Computed values

Calculations on an Al atom (bonded to 4 O at 1.71 to 1.86 Å; 4.5 Å from the defect's centre; 3.2 Å into the amorphous Al2O3 from the interface) at a Si dangling bond (backed by two Si and one O) (charge 0; spin moment 1 μB; 0.6 Å into the Si from the interface) in a stack of Al$_2$O$_3$/Si(001) with PBEsol ΔSCF on HSE06 geometries (remark: atoms' shifts narrowly missed their lab check; one small model of the interface; the mean of any spin-split line; the frozen core made Al's shifts 12% off in test molecules) yield an Al 2p chemical shift relative to the same atom in the absence of the defect of -0.05 eV. With r2SCAN ΔSCF, we obtain for Ga on Al's site next to S on N's site in wurtzite AlN in P63mc (charge +1, atom: Al with 3 N at 1.85 Å and 1 S at 2.26 Å, 2.3 Å from the defect) (remark: such values missed their lab check, which had only other elements) a ΔE$_B$(Al 2p) relative to the perfect crystal of 0.69 eV, an initial-state contribution to the Al 2p core-level shift relative to the perfect crystal of 0.77 eV and a final-state term of the Al 2p CLS (referenced to the defect-free bulk) of -0.08 eV. Calculations on an Al atom (bonded to 4 N at 1.89 to 1.92 Å; 5.6 Å from the defect's centre; 3.9 Å into the Al0.25Ga0.75N from the interface at the N face (000-1) of Al0.25Ga0.75N) at interstitial H (charge +1; 5.1 Å into the Al0.25Ga0.75N from the interface at the N face (000-1) of Al0.25Ga0.75N) in a stack of slab of Al$_{0.25}$Ga$_{0.75}$N with SiO$_2$-covered polar faces with PBEsol ΔSCF on HSE06 geometries (remark: atoms' shifts narrowly missed their lab check; one small model of the interface; the frozen core made Al's shifts 12% off in test molecules; not converged with the cell's size) yield an Al 2p chemical shift relative to the same atom in the absence of the defect of 0.13 eV and an initial-state component of the Al 2p CLS vs. the same atom in the defect-free cell of 0.15 eV. With HSE06 ΔSCF on r2SCAN geometries, we obtain for a La-on-Al substitution adjacent to a Ge-on-Al substitution in sapphire (aluminium oxide) (charge -1, atom: Al with 6 O at 1.90 to 1.94 Å, 3.2 Å from the defect) (remark: such values missed their lab check, which had only other elements) a ΔE$_B$(Al 2p) relative to the perfect crystal of -0.55 eV. Calculations on an Al atom (bonded to 4 O at 1.74 to 1.79 Å; 2.2 Å from the defect's centre; 0.1 Å into the amorphous InGaZnO4 from the interface) at an O vacancy (charge 0; 0.2 Å into the amorphous InGaZnO4 from the interface) in a stack of a-Al$_2$O$_3$/a-InGaZnO$_4$ stack with r2SCAN ΔSCF on HSE06 geometries (remark: atoms' shifts narrowly missed their lab check; one small model of the interface; the frozen core made Al's shifts 12% off in test molecules) yield an Al 2p chemical shift relative to the same atom in the absence of the defect of 0.09 eV. With PBEsol ΔSCF on r2SCAN geometries, we obtain for Al on Si's site next to interstitial O in 4H-SiC in P63mc (4H polytype, charge +1, on the Si site with 4 C at 1.88 to 1.89 Å and the C site with 4 Si at 1.88 to 1.90 Å, atom: Al with 1 O at 1.91 Å and 3 C at 1.91 to 1.97 Å, part of the defect) (remark: such values missed their lab check, which had only other elements; less sure, as charge may have moved towards the hole) an Al 2p core-level shift with respect to Al_Si in the -1 charge state of 1.71 eV. With HSE06 ΔSCF, we obtain for an Al atom (bonded to 4 O at 1.72 to 1.90 Å and 1 Cl at 2.43 Å; bonded to the added Cl; 0.8 Å into the amorphous Al2O3 from the interface) at an O vacancy with added Cl (charge +1; 2.1 Å into the amorphous Al2O3 from the interface) in a stack of amorphous Al2O3 on bixbyite In2O3(001) (remark: atoms' shifts narrowly missed their lab check; one small model of the interface; includes a wider rearrangement of the stack; the frozen core made Al's shifts 12% off in test molecules) an Al 2p chemical shift relative to the same atom in the absence of the defect of 0.55 eV. With r2SCAN ΔSCF on HSE06 geometries, we obtain for an Al atom (bonded to 4 O at 1.75 to 1.91 Å; 3.1 Å from the defect's centre; 1.8 Å into the amorphous Al2O3 from the interface) at an O vacancy with added 2 H (charge +4; 2.0 Å into the amorphous Al2O3 from the interface) in a stack of amorphous Al2O3 on amorphous SiO2 (remark: atoms' shifts narrowly missed their lab check; one small model of the interface; includes a wider rearrangement of the stack; an unsure alignment; atoms move off their sites; the passivant doesn't stay bonded at the defect; the frozen core made Al's shifts 12% off in test molecules) an Al 2p BE shift (reference: mean peak position inside the amorphous Al$_2$O$_3$, defect absent) of 2.90 eV. With HSE06 ΔSCF, we obtain for an Al atom (bonded to 4 O at 1.74 to 1.83 Å; 2.9 Å from the defect's centre; 1.7 Å into the amorphous Al2O3 from the interface) at an O vacancy (charge +2; 0.9 Å into the amorphous Al2O3 from the interface) in a stack of a-ZrO$_2$/a-Al$_2$O$_3$ stack (remark: atoms' shifts narrowly missed their lab check; one small model of the interface; includes a wider rearrangement of the stack; atoms move off their sites; the frozen core made Al's shifts 12% off in test molecules) an Al 2p chemical shift relative to the same atom in the absence of the defect of 0.51 eV. With r2SCAN ΔSCF on HSE06 geometries, we obtain for an Al atom (bonded to 4 O at 1.73 to 1.80 Å; 3.4 Å from the defect's centre; 2.3 Å into the amorphous Al2O3 from the interface) at an O vacancy (charge +2; 1.2 Å into the amorphous Al2O3 from the interface) in a stack of a-Al$_2$O$_3$/a-InGa$_3$Zn$_2$O$_8$ stack (remark: atoms' shifts narrowly missed their lab check; one small model of the interface; includes a wider rearrangement of the stack; atoms move off their sites; the frozen core made Al's shifts 12% off in test molecules) an Al 2p BE shift (reference: mean peak position inside the amorphous Al$_2$O$_3$, defect absent) of 0.16 eV. Calculations on an Al atom (bonded to 5 O at 1.71 to 2.10 Å; 3.3 Å from the defect's centre; 0.9 Å into the amorphous Al2O3 from the interface) at an O vacancy with added F (charge +1; 0.1 Å into the amorphous Al2O3 from the interface) in a stack of amorphous HfO2 on amorphous Al2O3 with PBEsol ΔSCF on HSE06 geometries (remark: atoms' shifts narrowly missed their lab check; one small model of the interface; includes a wider rearrangement of the stack; atoms move off their sites; the frozen core made Al's shifts 12% off in test molecules) yield an Al 2p BE shift (reference: mean peak position inside the amorphous Al$_2$O$_3$, defect absent) of -0.39 eV, an initial-state Al 2p CLS vs. the mean line of the defect-free a-Al$_2$O$_3$ interior of -0.17 eV and a ΔBE(Al 2p), final-state component, w.r.t. avg. BE inside defect-free a-Al$_2$O$_3$ of -0.22 eV.